- bixbyite diindium trioxide (Ia-3), C atom occupying an O lattice site complexed with an O vacancy, charge +1, spin 1/2, about C1 symmetry, nucleus: In with 5 O at 2.12 to 2.23 Å and 1 C at 2.45 Å, 2.45 Å from the atom with the most spin: r2SCAN on HSE06 geometries (remark: this charge is never the stable one; the isotropic part lacks core polarization) isotropic ¹¹⁵In hyperfine coupling a 270 MHz, axial ¹¹⁵In hyperfine coupling b (A∥ = a + 2b) 33.8 MHz
- indium gallium zinc oxide (P2/m), Al atom occupying a Ga lattice site complexed with a native O interstitial, Ga and Zn ordered in rows, charge +1, spin 1/2, about Cs symmetry, nucleus: In with 6 O at 2.16 to 2.24 Å, 4.62 Å from the atom with the most spin: DD-PBE0 on HSE06 geometries (remark: the isotropic part lacks core polarization) isotropic ¹¹⁵In hyperfine coupling a -10.3 MHz, axial ¹¹⁵In hyperfine coupling b (A∥ = a + 2b) 0.20 MHz
- diamond cubic elemental silicon (Fd-3m), substitutional In atom complexed with Fe in an interstitial position, charge +1, spin 2, about Cs symmetry, nucleus: In with 4 Si at 2.50 to 2.65 Å and 1 Fe at 2.77 Å, part of the defect, 2.77 Å from the atom with the most spin: PBEsol on HSE06 geometries (remark: another electronic state than HSE06's; not a gapped ground state in this method; the isotropic part lacks core polarization) isotropic ¹¹⁵In hyperfine coupling a -2.42 MHz, axial ¹¹⁵In hyperfine coupling b (A∥ = a + 2b) 14.8 MHz
- B4 zinc monoxide, In atom occupying a Zn lattice site complexed with a Zn vacancy, charge 0, spin 1/2, about C1 symmetry, nucleus: In with 4 O at 1.98 to 2.16 Å, part of the defect, 4.56 Å from the atom with the most spin: HSE (remark: the isotropic part lacks core polarization) isotropic ¹¹⁵In hyperfine coupling a -3.48 MHz, axial ¹¹⁵In hyperfine coupling b (A∥ = a + 2b) 0.14 MHz
- cubic indium monophosphide (F-43m), In vacancy complexed with a P vacancy, charge -1, spin 1/2, about C3v symmetry, nucleus: In with 4 P at 2.55 to 2.58 Å, 4.06 Å from the atom with the most spin, mean of 3 alike: HSE (remark: this charge is never the stable one; the isotropic part lacks core polarization) isotropic ¹¹⁵In hyperfine coupling a 53.1 MHz, axial ¹¹⁵In hyperfine coupling b (A∥ = a + 2b) 3.63 MHz